{"compound": "BaPtAl6", "space_group": "P4/mmm", "system": "neutral Al vacancy (9-fold site), 32-atom cell, from the pure elements", "method": "PET-MAD-S 1.6 (machine-learned potential)", "formation enthalpy [eV]": 2.17}
{"compound": "hexagonal Mn2AuC", "space_group": "P6_3/mmc, hexagonal", "method": "PBEsol", "D(E) averaged from about 0.4 eV below to about 0.4 eV above EF [states/eV per atom]": 0.699, "electron spin polarization in an energy window around EF [%]": 5.74, "highest spin moment of any atom [μB]": 2.186}
{"compound": "IrGe4", "space_group": "P3121", "system": "Na substituting for Ge (site 2 of 3), 1 in 24", "method": "r2SCAN", "energy of substitution [eV]": 0.97}
{"compound": "tetragonal LaAl3Si", "space_group": "I4mm, tetragonal", "system": "neutral La monovacancy, 25-atom supercell, elemental reference states", "method": "AM05", "remark": "doubtful: it includes the strain energy of another functional's geometry", "formation enthalpy [eV]": 3.48}
{"compound": "cubic HfCrFeAl", "space_group": "F-43m, cubic", "system": "neutral Al on the Hf site, 32-atom supercell, elemental reference states", "method": "SCAN+rVV10", "remark": "doubtful: it includes the strain energy of another functional's geometry", "formation enthalpy [eV]": 0.86}
{"compound": "orthorhombic Mg3RhAg", "space_group": "Cmcm, orthorhombic", "system": "neutral Rh monovacancy, periodic cell with 30 atoms", "method": "optB88-vdW", "D(E) averaged from about 0.4 eV below to about 0.4 eV above EF [states/eV per atom]": 0.381}
{"compound": "orthorhombic In3N2P", "space_group": "Cmc2_1, orthorhombic", "system": "Cd at the In position (site 3 of 3), 1/12 substitution", "method": "HSE06", "D(E) averaged from about 0.4 eV below to about 0.4 eV above EF [states/eV per atom]": 0.095}
{"compound": "monoclinic Mn4CuO8", "space_group": "C2/m, monoclinic", "system": "(1 0 0) slab, 7.6 Å slab", "method": "r2SCAN", "theoretical bandgap energy [eV]": 0.41}
{"compound": "trigonal Cs2PdTeO6", "space_group": "P-3m1, trigonal", "system": "(11-20) slab, 9.6 Å slab", "method": "HSE06", "theoretical smallest valence-to-conduction band gap at the same k-point [eV]": 3.432}
{"compound": "trigonal CsYCdBr6", "space_group": "P312, trigonal", "system": "(11-20) slab, 14.3 Å slab", "method": "HSE06", "average nearest-neighbor distance [Å]": 2.810, "distance between the top and bottom atomic planes of the slab [Å]": 13.92, "min. internuclear distance [Å]": 2.512}
{"compound": "RaCd2Sb2", "space_group": "P-3m1", "system": "(10-11) surface, 11.1 Å film", "method": "PBEsol", "ionisation energy [eV]": 3.73}
{"compound": "tetragonal Zr5VRu4", "space_group": "P4/mmm, tetragonal", "system": "(1 1 0) slab, 9.1 Å slab", "method": "N12", "remark": "doubtful", "theoretical bandgap energy [eV]": 0.00}
{"compound": "tetragonal NbAu4", "space_group": "I4/m, tetragonal", "system": "(1 1 0) slab, 13.5 Å slab", "method": "MACE-MPA-0 (machine-learned potential)", "surface energy σ [J/m²]": 1.02}
{"compound": "cubic Ti2WNi", "space_group": "Fm-3m, cubic", "system": "neutral Ti monovacancy, 32-atom supercell, elemental reference states", "method": "HSE06", "remark": "doubtful: it includes the strain energy of another functional's geometry", "formation enthalpy [eV]": 4.47}
{"compound": "tetragonal Pt2Ni", "space_group": "I4/mmm, tetragonal", "system": "(0 0 1) slab, 5.5 Å slab", "method": "HSE06", "remark": "doubtful: the cells may be in different spin or electronic states, so their differences needn't come from the stated change", "D(E) averaged from about 0.2 eV below to about 0.2 eV above EF [states/eV per atom]": 0.316, "electron spin polarization in an energy window around EF [%]": -7.73, "highest spin moment of any atom [μB]": 1.445}
{"compound": "orthorhombic CsNdHgSe3", "space_group": "Cmcm, orthorhombic", "method": "r2SCAN", "highest spin moment of any atom [μB]": 2.769}
{"compound": "trigonal ordered Ba0.5Ca0.5PtGa", "space_group": "P-3m1, trigonal", "system": "(11-20) slab, 4.4 Å slab", "method": "vdW-DF", "remark": "doubtful", "D(E) averaged from about 0.2 eV below to about 0.2 eV above EF [states/eV per atom]": 0.217}
{"compound": "MAX-phase Ti2GaN", "system": "C at the N position, 12.5% C doping", "method": "r2SCAN", "D(E) averaged from about 0.4 eV below to about 0.4 eV above EF [states/eV per atom]": 0.408}
{"compound": "ScInGa2O6", "space_group": "Imm2", "method": "PBEsol", "isotropic aggregate VS [km/s]": 3.660, "θD from the mean sound velocity [K]": 544.1}
{"compound": "orthorhombic Pd3InSn2", "space_group": "Cmcm, orthorhombic", "system": "(1 0 0) slab, 12.2 Å slab", "method": "AM05", "WF [eV]": 4.24}
{"compound": "Mg2Pb4S3Se3", "space_group": "P1", "system": "Cl substituting for S (site 2 of 3), 1 in 6", "method": "r2SCAN", "energy of substitution [eV]": 0.08}
{"compound": "rhombohedral Co3Zn2Ge2", "space_group": "R-3m, rhombohedral", "system": "(0001) slab, 19.3 Å slab", "method": "r2SCAN", "average nearest-neighbor distance [Å]": 2.392, "distance between the top and bottom atomic planes of the slab [Å]": 17.76, "min. internuclear distance [Å]": 2.294}
{"compound": "monoclinic Co7Pt3", "space_group": "C2/m, monoclinic", "system": "(1 1 0) slab, 14.0 Å slab", "method": "PBEsol", "surface energy σ [J/m²]": 2.79}
{"compound": "langasite-type Ca3Ga3Si2TaO14", "system": "N at the O position (next to 1 Ga and 1 Si), 1/28 substitution", "method": "r2SCAN", "energy of substitution [eV]": 5.18}
{"compound": "monoclinic ordered Mg0.125Hg0.125Zn0.75Se0.125S0.125Te0.75", "space_group": "Cm, monoclinic", "method": "PBEsol", "effective mass of electrons [m₀]": 0.10}
{"compound": "orthorhombic V4Pd", "space_group": "Fmmm, orthorhombic", "system": "(0 1 0) slab, 6.4 Å slab", "method": "r2SCAN", "D(E) averaged from about 0.2 eV below to about 0.2 eV above EF [states/eV per atom]": 1.055}
{"compound": "monoclinic ordered CuGa0.5Al0.5SSe", "space_group": "C2, monoclinic", "system": "Cl at the S position, 25% Cl doping", "method": "DD-RSH-CAM", "remark": "doubtful", "total spin magnetic moment of the cell [μB]": 0.500, "highest spin moment of any atom [μB]": 0.141}
{"compound": "monoclinic Ba4Bi2S", "space_group": "C2/m, monoclinic", "system": "(0 0 1) slab, 8.4 Å slab", "method": "WC", "ionisation energy [eV]": 2.39}
{"compound": "hexagonal YPt2Ni3", "space_group": "P6/mmm, hexagonal", "method": "HSE06", "remark": "doubtful: the run may have ended in a false, metastable or unconverged electronic or spin state", "net magnetization [μB per atom]": 0.40}
{"compound": "MgTi5Ni6", "space_group": "C2/m", "system": "neutral Mg-on-Ti antisite (site 3 of 3), 24-atom cell", "method": "HSE06", "D(E) averaged from about 0.4 eV below to about 0.4 eV above EF [states/eV per atom]": 0.526}
{"compound": "triclinic ordered Mn2Zr0.5Ti0.5Se4", "space_group": "P-1, triclinic", "method": "HSE06", "theoretical bandgap energy [eV]": 0.00}
{"compound": "α-Pt2Si", "system": "Re at the Si position, 1/8 substitution", "method": "PBEsol", "D(E) averaged from about 0.4 eV below to about 0.4 eV above EF [states/eV per atom]": 0.389, "electron spin polarization in an energy window around EF [%]": 15.86, "total spin magnetic moment of the cell [μB]": 1.771, "highest spin moment of any atom [μB]": 1.175}